First-principles data

| crystal | symmetry | system | method | remark | result |
|---|---|---|---|---|---|
| CuInP2S6-type monolayer of CuLaP2S6 | - | downward dipole, relaxed starting from a polar structure | PBEsol | not checked against measurements; another form is lower than the polar one | lattice constant 6.219 Å; thickness between its outer atomic planes 3.35 Å; out-of-plane 2D polarization (positive upward) -1.18 pC/m; electrostatic potential step (vacuum above minus below) -0.134 V |
| diffusion of the pair of substitutional P and a vacancy on Si sites along the coincidence interface of tetragonal MoSi2(110) with Ti-terminated TiN(111) | - | 4:9 coincidence cell, rotation angle 0.1°, TiN strained by 0.9% and 0.6% | PBEsol | the same calculation in r2SCAN missed its lab check; an idealized interface | segregation energy from the same defect in bulk MoSi2 (negative if bound) -1.39 eV |
| interstitial O near the SiO2/Si0.5Ge0.5(001) interface, with Si0.5Ge0.5 strained to match Si | - | depth 0.8 Å in Si0.5Ge0.5 (interface 2), 2-fold Si coordination for q = 0, 2-fold for q = -2 | HSE06 | one site in one model; its rebonding leaves an atom further out short of a bond; not converged with the cell's size; its depth differs with its charge; this method missed its lab check | effective correlation energy U (charge -1) -1.71 eV |
| gas-phase conversion of Pt(NH2)3F3 to Pt(NH2)4F2 via protonolysis by NH3 with release of HF | - | - | ωB97M-V//ωB97X-D3(BJ) | this method missed its lab check on activation energies; spin-contaminated; part of the path wasn't followed, so the barrier may be higher | activation enthalpy at 298 K (from separated reactants, singlet path) 55.9 kJ/mol |
| fluorinated wurtzite ZnO(10-10) slab, 11.9 F per nm² | - | surface F atom (bonded to Si of the adsorbate; 0.1 Å above the adsorbate-free surface's top heavy atom) beside reacted SiH2I2 (split into FH2ISi (with F from the slab, with no bond to the surface) and I (on Zn)), adsorbate coverage of 0.75 per nm² | r²SCAN+rVV10 | the surface is metastable, as it has a lower form; other products may be lower | bond length F-Si (to the adsorbate) 1.63 Å |
| ZrO2(-111) (monoclinic, clean surface) | - | surface Zr atom (bonded to 6 O, and to C of the adsorbate; 0.8 Å below the adsorbate-free surface's top heavy atom) beside intact adsorbed InMe3, adsorbate coverage of 0.75 per nm² | HSE06 ΔSCF on r²SCAN+rVV10 geometries | its lab check passed, but had no case like this; its calibration, in a metal, may not carry over; less sure for a transition metal in a compound | core-level Zr 3d5/2 binding energy (from the vacuum level of the adsorbate-free surface, calibrated to one measured line) 186.83 eV |
| C solute atom at the [001] symmetric tilt Σ5 (210) grain boundary in face-centred cubic Au | - | one solute per 0.76 nm² of boundary area | PBEsol | only its sign in r2SCAN was checked against measurements | Rice-Wang change in the work of separation per solute atom (negative if embrittling) (solute left where the cleavage finds it) -0.40 eV |
| bare β-Si3N4(0001) | - | band of the antisymmetric deformation of CH3 bonded to two Si (the lower in wavenumber of 2 such; one mode per cell) at the reacting site after the step SiMe3(NMe2) → SiMe3* + NMe2*, 1.5 nm² cell | r²SCAN+rVV10 | such values missed their lab check in r2SCAN+rVV10; the product may have lower forms | harmonic wavenumber 1336 cm-1; harmonic wavenumber with D in place of H 975 cm-1 |
| Rh substituting for one Ta atom at a depth of 1.2 Å in Si-terminated TaSi2(10-12) | - | - | BEEF-vdW on rescaled rev-vdW-DF2 geometries | the same calculation in rev-vdW-DF2 missed its lab check on pure metals | substitution energy (Rh taken from solid Rh, Ta returned to solid Ta) -0.13 eV; segregation energy (from the like site 4.2 Å deep, negative if this site is favored) -1.04 eV |
| bare (110)-oriented tungsten surface | - | ordered monolayer of C6H6O (R-OH → RO* + ½ H2, R = phenyl), molecules packed at 4.04 per nm², 2 to a cell | BEEF-vdW on rev-vdW-DF2 geometries | not checked against measurements; a ring has leant over, and binds through its carbons | reaction energy per molecule (from the uncoated surface and the gas, negative if favourable) -1.58 eV |
| 4H-SiC | P63mc | Pd on Si's site, 4H polytype, charge 0, spin 1, on the hexagonal site of Si, about Cs symmetry, nucleus: Pd with 4 C at 2.03 to 2.10 Å, part of the defect and with the most spin | HSE06 | the ground state is unsure | net spin on the atom (in its Voronoi cell) 0.594 electrons; net s spin on the atom (in its PAW sphere) -0.003 electrons; net p spin on the atom (in its PAW sphere) 0.073 electrons; net d spin on the atom (in its PAW sphere) 0.406 electrons; net f spin on the atom (in its PAW sphere) 0.001 electrons |
| gas-phase ion-pair formation e⁻ + Ta(NtBu)F → TaF⁻ + NtBu⁺ (rearranged) + e⁻ | - | - | CCSD(T)//ωB97X-D3(BJ) | not checked against measurements | thermochemical threshold energy at 0 K 11.58 eV |
| zinc-blende cadmium(II) telluride | F-43m | cadmium-site lead, net magnetization 0 μB (q = +2), 1 μB (q = +1) | r2SCAN | one charge would lose its carrier to a band; such barriers missed their lab check, and real ones can be far lower | Marcus capture barrier (electron capture at charge +2) 1.80 eV; classical capture barrier from the configuration-coordinate curves (hole capture at charge +1) 0.18 eV; Marcus capture barrier (hole capture at charge +1) 0.18 eV |
| Ga7AlAs8 | F-43m | K on Ga's site, an ordered alloy, on the 24g site with 4 As neighbours at a mean 2.46 Å | r2SCAN | this charge state isn't settled | distance from the K atom to its nearest neighbour, As (charge 0) 2.84 Å; displacement of the K atom from the lattice site (charge 0) 1.20 Å |
| reaction Hf(HN(CH3)2)(N(CH3)2)(NH2)* → Hf(N(CH3)2)(NH2)* + HN(CH3)2* on Hf/N-terminated HfN(100) | - | - | harmonic transition-state theory on r²SCAN+rVV10//rev-vdW-DF2 | the same calculation in rev-vdW-DF2 missed its lab check on barriers; the barrier may be too low, as DFT didn't follow the whole path | log10 of the forward rate constant in s⁻¹ (200 °C) 6.1; log10 of the forward rate constant in s⁻¹ (300 °C) 7.3; log10 of the forward rate constant in s⁻¹ (400 °C) 8.2; log10 of the backward rate constant in s⁻¹ (300 °C, per site at unit coverages) 6.5 |
| m-HfO2(-111) surface with mixed hydroxylation, 2.3 bridging and 2.3 terminal OH per nm² | - | reaction O-Zr(NMe2)3* + H2O → O-Zr(NMe2)2(OH)* + HNMe2 (co-reactant's ligand exchange; following O-H* + Zr(NMe2)4 → O-Zr(NMe2)3* + HNMe2; the grafted Zr is bonded to two O of the surface), 1.31 nm² surface cell | ωB97M-V//r²SCAN+rVV10 | r2SCAN+rVV10 missed its lab check on barriers; the barrier may be largely the molecule's release from another site | activation barrier (from the adsorbed state) 1.47 eV; transition-state energy (relative to the separated reactants) 0.13 eV; reverse barrier (from the adsorbed products) 1.37 eV |
| InGaZnO4 | P2/m | W on In's site next to a vacancy of Zn, Ga and Zn ordered in rows, charge 0, spin 1/2, on the In site with 6 O at a mean 2.19 Å, about C1 symmetry, nucleus: Ga with 5 O at 1.86 to 2.04 Å, 3.15 Å from the atom with the most spin | DD-PBE0 on HSE06 geometries | sensitive to the k-mesh | quadrupole coupling eQVzz/h of ⁶⁹Ga 20.7 MHz; net spin on the atom (in its Voronoi cell) 0.010 electrons |
| I_S-doped wurtzite CdS (P63mc, 2.78% of S sites, 5.5×10²⁰ cm⁻³) | - | neutral dopants in a periodic supercell, lattice constants fixed at the undoped r2SCAN+rVV10 values, without SOC | r2SCAN | the same calculation in HSE06 missed its lab check | optical effective mass along c (undoped host with as many electrons in rigid bands) 0.354 m_e; optical effective mass perpendicular to c (undoped host with as many electrons in rigid bands) 0.387 m_e |
| amorphous In-Ga oxide (In:Ga = 2:1) | - | O atom (bonded to 2 In and 2 Ga; 3.88 Å from the defect) at an O vacancy (charge 0; the missing O was bonded to 1 In and 2 Ga; nearest metals In at 1.8 Å, Ga at 1.8 Å, Ga at 2.7 Å, Ga at 3.0 Å and In at 3.6 Å) | LAK on r²SCAN geometries | such values missed their lab check; a learned potential made the glass; the structure isn't a minimum in HSE06; it may ionize in a larger cell | quadrupole coupling C_Q of ¹⁷O 1.65 MHz |
| Si_Al point defect close to the interface of amorphous Al2O3 on amorphous SiO2 | - | distance to interface 2 = 4.9 Å, in a-Al2O3, O coordination number 5 | r2SCAN | one site in one model; a metastable level in HSE06; the glass itself may hold the carrier; includes a wider rearrangement of the stack; not converged with the cell's size; the same calculation in HSE06 missed its lab check | transition level above valence band of amorphous Al2O3 (0/-1) 3.69 eV |
| amorphous InGaZnO_x (In/Ga/Zn molar ratio 1/3/6) | - | O atom (bonded to 1 In, 1 Ga and 1 Zn; to 1 In, 2 Ga and 1 Zn without the defect; 3.49 Å from the defect) at an O vacancy (charge +2; the missing O was bonded to 2 Ga and 1 Zn; nearest metals Ga at 1.6 Å, Ga at 2.0 Å, Zn at 2.4 Å, Ga at 3.3 Å and Zn at 3.3 Å) | LAK on r²SCAN geometries | such values missed their lab check; a learned potential made the glass; includes a lasting rearrangement of the glass | quadrupole coupling C_Q of ¹⁷O 4.66 MHz |
| elemental ruthenium | P63/mmc | interstitial-interstitial H–O complex, supercell of 96 sites, pair distance 3.21 Å, 1 shared host neighbour, H with 6 and O with 4 neighbouring Ru | RPBE on rescaled r²SCAN geometries | not checked against measurements | binding energy (positive if they attract) -0.054 eV |
| a-In-Zn-O (cation ratio In:Zn = 1:2) | - | metal with a share of the trapped electrons at an O vacancy holding one H (charge -1; with two electrons trapped on metals) | LAK ΔSCF on r²SCAN geometries | not checked against measurements; a learned potential made the glass; without the cell's charged background, about 0.2 eV higher per unit of positive charge; most sites may ionize in a larger cell; some sites include a lasting rearrangement of the glass; most sites are probably less stable than at charge +1 | core-level Zn 2p binding-energy shift (relative to its element's mean in the defect-free film, lowest of 19 sites where that is Zn) -0.58 eV; core-level Zn 2p binding-energy shift (relative to its element's mean in the defect-free film, highest of 19 sites where that is Zn) 0.78 eV; core-level Zn 2p binding-energy shift (relative to its element's mean in the defect-free film, mean over the 4 sites where it's bonded to 2 O) 0.01 eV; core-level Zn 2p binding-energy shift (relative to its element's mean in the defect-free film, mean over the 15 sites where it's bonded to 3 O) -0.07 eV |
| N on O's site with added H near the interface of amorphous Al2O3 on amorphous InGa3Zn2O8 | - | 6.3 Å into the amorphous InGa3Zn2O8 from interface 1 | HSE06 | one site in one model; the passivant doesn't stay bonded at the defect; this method missed its lab check | isotropic N-14 hyperfine coupling of the atom with the most spin (charge state +5) 42.5 MHz |
| amorphous Ta4N with one added Ge atom | - | starting positions at the largest voids, after relaxation, mean over sites | r2SCAN | this method missed its lab check; a learned potential made the glass; other atoms move most in some hops; single hops understate the barrier to diffusion | barrier of the easiest single hop 2.12 eV; solution energy at the easiest hop's saddle (against bulk Ge) 1.03 eV |
| amorphous InGaZnO_x (In/Ga/Zn molar ratio 3/1/1) | - | In atom (neighbours O at 2.14, 2.15, 2.21, 2.26, 2.27 and 2.31 Å; nearest metal Ga at 3.21 Å; 4.72 Å from the defect) at an O vacancy holding one H (charge 0; as H on metal; the missing O was bonded to 3 In; nearest metals In at 2.0 Å, In at 2.1 Å, In at 2.1 Å, Ga at 3.5 Å and In at 3.8 Å) | r2SCAN | not checked against measurements; a learned potential made the glass; it may ionize in a larger cell; this method's Ga and In couplings were 30 to 70% too small in two measured radicals; the isotropic part lacks core polarization; this form is never the stable one in HSE06 | isotropic ¹¹⁵In hyperfine coupling 119 MHz; principal ¹¹⁵In hyperfine value (smallest in size) 116 MHz; principal ¹¹⁵In hyperfine value (middle in size) 117 MHz; principal ¹¹⁵In hyperfine value (largest in size) 123 MHz |
| GaN(10-10), with one NH2 on each top Ga and one H on each top N, after adsorbing 2.0 HF per nm² | - | reaction HF(g) → HF(surface, split or whole), 0.99 nm² cell | rev-vdW-DF2//r²SCAN+rVV10 | not checked against measurements | mean reaction energy (from zero up to this coverage) -1.35 eV; mean reaction energy (from 1.0 per nm² up to this coverage) -1.42 eV |
| Cr at the Σ7 [-111] symmetric tilt boundary with a (321) boundary plane in bcc Mo | - | segregation site: most compressed Mo, boundary area per solute atom = 0.93 nm² | r2SCAN | this method missed its lab check | segregation energy from a substitutional site in bulk Mo (negative if bound) -0.54 eV |
| gaseous Sb(SiMe3)Cl2 | - | name: dichloro(trimethylsilyl)antimony | ωB97M-V//ωB97X-D3(BJ) | - | Sb 5p share of the extra electron's orbital in the relaxed anion 81 %; Cl 3p share of the extra electron's orbital in the relaxed anion 14 %; root-mean-square radius of the extra electron's orbital in the relaxed anion 2.0 Å |
| rutile germanium(IV) oxide | - | germanium-site chromium, charge -1, spin 3/2, about D2h symmetry, nucleus: Ge with 6 O at 1.86 to 1.94 Å, 3.41 Å from the atom with the most spin, mean of 4 alike | PBEsol on HSE06 geometries | - | quadrupole coupling eQVzz/h of ⁷³Ge 11.0 MHz; net spin on the atom (in its Voronoi cell) 0.003 electrons |
| decomposition of Si3H8* into SiH3SiHSiH3* and H* over Si-terminated C54 TiSi2(111) with CH3 preadsorbed at 10.3 × 10¹⁴ cm⁻² | - | surface cell area 1.36 nm² | harmonic transition-state theory on RPBE//rev-vdW-DF2 | the layer has a lower arrangement that the search missed; the surface itself rearranges; the layer rearranges into a lower form than its reference; may include a further rebuilding of the surface; the barrier may be too low, as DFT didn't follow the whole path | log10 of the reaction probability per collision from the gas (300 °C, if the layer doesn't block it) -25.6 |
| α-cristobalite SiO2(101) surface with 4.9 F atoms per nm² | - | one impact of a neutral 50 eV Ar atom, normal incidence, impact parameters 0.67 Å to F (0.9 Å above the surface) and 1.21 Å to Si (0.6 Å below), slab at 0 K, depth measured from the topmost host atom, positive inward | r²SCAN molecular dynamics | one trajectory, not a mean | gain in potential energy (at 26.6 fs) 8.69 eV; gain in potential energy (at 33.4 fs) 12.45 eV; gain in potential energy (at 66.1 fs) 31.64 eV; gain in potential energy (at 112.8 fs) 27.70 eV; gain in potential energy (at 132.6 fs) 25.90 eV; gain in potential energy (at 169.2 fs) 22.65 eV |